[r2SCAN] orthorhombic Ti₁₁Co₄Al₉ (space group Cmmm): average QTAIM charge of Ti = 1.05 e, average QTAIM charge of Co = -2.10 e, average QTAIM charge of Al = -0.35 e